Calculated properties

formula & symmetry & theory & remark & result \\
\hline
Ca$_{2}$Mg$_{3}$Cu$_{2}$ & Cmmm & r²SCAN & - & elastic constant (C44) 21.9 GPa; elastic constant (C55) 30.5 GPa; elastic constant (C66) 29.9 GPa \\
K$_{3}$Na$_{3}$Nb$_{8}$O$_{15}$(PO$_{4}$)$_{5}$ & R32 & r²SCAN & - & elastic constant (C11) 182 GPa; elastic constant (C12) 91.3 GPa; elastic constant (C13) 38.5 GPa; elastic constant (C33) 239 GPa; elastic constant (C44) 49.3 GPa; elastic constant (C14) -1.2 GPa \\
LaBiO$_{4}$ & C2/c & r²SCAN & - & elastic constant (C44) 55.0 GPa; elastic constant (C55) 59.8 GPa; elastic constant (C66) 48.8 GPa; elastic constant (C15) 7.0 GPa; elastic constant (C25) -1.9 GPa; elastic constant (C35) -22.8 GPa \\
BiVO3 & P21/c & r2SCAN+U & - & elastic constant (C46) -0.3 GPa \\
Tl2SiSe2S & C2/m & r2SCAN+rVV10 & elastically unstable & elastic constant (C11) 44.1 GPa; elastic constant (C12) 4.2 GPa; elastic constant (C13) 18.4 GPa; elastic constant (C22) 55.2 GPa; elastic constant (C23) 8.6 GPa; elastic constant (C33) 52.3 GPa \\
Sr$_{8}$Bi$_{5}$As & I-4 & r2SCAN+rVV10 & - & elastic constant (C11) 70.4 GPa; elastic constant (C12) 15.6 GPa; elastic constant (C13) 17.2 GPa; elastic constant (C33) 62.6 GPa; elastic constant (C44) 10.0 GPa; elastic constant (C66) 15.7 GPa \\
Ti$_{4}$MoFe$_{3}$ & P4/mmm & r²SCAN & - & elastic constant (C11) 338 GPa; elastic constant (C12) 143 GPa; elastic constant (C13) 120 GPa; elastic constant (C33) 335 GPa; elastic constant (C44) 72.5 GPa; elastic constant (C66) 69.4 GPa \\
C$_{24}$H$_{30}$Dy$_{2}$O$_{18}$P$_{6}$ & P-1 & r2SCAN+rVV10 & - & elastic constant (C44) 13.7 GPa; elastic constant (C55) 8.9 GPa; elastic constant (C66) 8.1 GPa; elastic constant (C14) -0.3 GPa; elastic constant (C15) 4.1 GPa; elastic constant (C16) -1.3 GPa \\
BaRh$_{4}$P$_{2}$ & P4$_{2}$/mnm & r²SCAN & - & elastic constant (C11) 167 GPa; elastic constant (C12) 143 GPa; elastic constant (C13) 135 GPa; elastic constant (C33) 261 GPa; elastic constant (C44) 66.9 GPa; elastic constant (C66) 91.3 GPa \\
Y$_{2}$NiSi$_{3}$ & Fmmm & r²SCAN & - & elastic constant (C44) 71.6 GPa; elastic constant (C55) 89.4 GPa; elastic constant (C66) 71.6 GPa \\
Sr$_{3}$In$_{2}$O$_{6}$ & I4/mmm & r²SCAN & - & elastic constant (C11) 154 GPa; elastic constant (C12) 122 GPa; elastic constant (C13) 59.1 GPa; elastic constant (C33) 173 GPa; elastic constant (C44) 32.7 GPa; elastic constant (C66) 72.0 GPa \\
TiPd$_{3}$Al$_{2}$ & P4/mmm & r²SCAN & - & elastic constant (C11) 198 GPa; elastic constant (C12) 148 GPa; elastic constant (C13) 148 GPa; elastic constant (C33) 217 GPa; elastic constant (C44) 89.4 GPa; elastic constant (C66) 77.8 GPa \\
Hf$_{3}$C$_{2}$N & Immm & r²SCAN & - & elastic constant (C44) 198 GPa; elastic constant (C55) 216 GPa; elastic constant (C66) 200 GPa \\
MgZn$_{6}$Ga & Pmm2 & r²SCAN & elastically unstable & elastic constant (C44) -2.5 GPa; elastic constant (C55) 14.2 GPa; elastic constant (C66) 47.3 GPa \\
Mn5Ti3O16 & Cm & r2SCAN+U & - & elastic constant (C11) 295 GPa; elastic constant (C12) 94.2 GPa; elastic constant (C13) 84.7 GPa; elastic constant (C22) 310 GPa; elastic constant (C23) 82.9 GPa; elastic constant (C33) 209 GPa \\
Y$_{2}$Pt$_{3}$GaAl$_{4}$ & P-4m2 & r²SCAN & - & elastic constant (C11) 136 GPa; elastic constant (C12) 116 GPa; elastic constant (C13) 114 GPa; elastic constant (C33) 176 GPa; elastic constant (C44) 36.3 GPa; elastic constant (C66) 31.7 GPa \\
CrGeNbO$_{6}$ & P4$_{2}$nm & r2SCAN+U & - & elastic constant (C11) 304 GPa; elastic constant (C12) 199 GPa; elastic constant (C13) 156 GPa; elastic constant (C33) 493 GPa; elastic constant (C44) 114 GPa; elastic constant (C66) 234 GPa \\
Sr$_{3}$Ga$_{2}$N$_{4}$ & Pnna & r²SCAN & - & elastic constant (C44) 31.0 GPa; elastic constant (C55) 45.4 GPa; elastic constant (C66) 39.3 GPa \\
Cd$_{4}$GeS$_{6}$ (cadmium thiogermanate) & Cc & r²SCAN & - & elastic constant (C44) 19.2 GPa; elastic constant (C55) 18.2 GPa; elastic constant (C66) 19.2 GPa; elastic constant (C15) -1.0 GPa; elastic constant (C25) -0.1 GPa; elastic constant (C35) 2.8 GPa \\
Tm$_{2}$Mo$_{2}$C$_{3}$ & C2/m & r²SCAN & - & elastic constant (C46) 10.6 GPa \\
MnPd3Pt3 & R-3 & r²SCAN & - & elastic constant (C11) 305 GPa; elastic constant (C12) 160 GPa; elastic constant (C13) 147 GPa; elastic constant (C33) 324 GPa; elastic constant (C44) 60.7 GPa; elastic constant (C14) -14.2 GPa \\
CuV$_{6}$O$_{15}$ & P1 & r2SCAN+U & - & elastic constant (C11) 226 GPa; elastic constant (C12) 58.4 GPa; elastic constant (C13) 77.6 GPa; elastic constant (C22) 104 GPa; elastic constant (C23) 47.5 GPa; elastic constant (C33) 169 GPa \\
Y4NiCr3O12 & P-1 & r2SCAN+U & - & elastic constant (C24) -0.8 GPa; elastic constant (C25) 2.4 GPa; elastic constant (C26) -1.2 GPa; elastic constant (C34) -2.3 GPa; elastic constant (C35) -6.4 GPa; elastic constant (C36) 2.8 GPa \\
La$_{4}$AuAsS$_{2}$ & P2/m & r2SCAN+rVV10 & - & elastic constant (C46) 16.7 GPa \\
Ba2SrB2S6 & C2/m & r2SCAN+rVV10 & - & elastic constant (C46) 5.5 GPa \\
BaPtGa & P2$_{1}$3 & r²SCAN & - & elastic constant (C11) 72.1 GPa; elastic constant (C12) 51.0 GPa; elastic constant (C44) 13.7 GPa \\
Fe$_{3}$Al$_{13}$ & R3c & r²SCAN & - & elastic constant (C11) 239 GPa; elastic constant (C12) 69.3 GPa; elastic constant (C13) 77.1 GPa; elastic constant (C33) 214 GPa; elastic constant (C44) 64.2 GPa; elastic constant (C14) 8.1 GPa \\
PbCu$_{4}$(AsO$_{4}$)$_{3}$ & P-1 & r²SCAN & - & elastic constant (C11) 134 GPa; elastic constant (C12) 52.5 GPa; elastic constant (C13) 57.7 GPa; elastic constant (C22) 102 GPa; elastic constant (C23) 60.0 GPa; elastic constant (C33) 202 GPa \\
MnHfSb$_{2}$O$_{8}$ & Cmmm & r2SCAN+U & - & elastic constant (C11) 472 GPa; elastic constant (C12) 23.9 GPa; elastic constant (C13) 154 GPa; elastic constant (C22) 321 GPa; elastic constant (C23) 107 GPa; elastic constant (C33) 398 GPa \\
Ti5NbC5 & C2/m & r²SCAN & - & elastic constant (C46) 3.7 GPa \\
Sc$_{8}$P$_{3}$S$_{4}$ & C2/m & r²SCAN & - & elastic constant (C46) 0.6 GPa \\
La$_{2}$Pt$_{3}$Al$_{9}$ & C2/c & r²SCAN & - & elastic constant (C44) 68.8 GPa; elastic constant (C55) 67.8 GPa; elastic constant (C66) 86.0 GPa; elastic constant (C15) 1.7 GPa; elastic constant (C25) -2.5 GPa; elastic constant (C35) 7.2 GPa \\